Simulation summary

RPBE run on NaCl-type thulium monotelluride, 4f in valence finished: spin moment of Tm = 1.13 μB